DFT results

PET-OMat-S (machine-learned potential) gives Co3IrNi2 [P2/m] a compression modulus of 183 GPa. LAK predicts that Li2CaZrAs4 [P4mm] (biaxially strained by +1.5% in the (110) plane) has a DOS near EF (about ±0.2 eV) of 0.312 states/eV per atom, a strain-induced change in total energy of 2.939 meV atom⁻¹ and a half-trace of the in-plane stress tensor (compression negative) of 1.660 GPa. r2SCAN predicts that Hf2AuAl [I4/mmm] has a θD^el of 231.4 K. r2SCAN predicts that K3NbO8 [I-42m] has a V/N of 15.0 Å³/atom.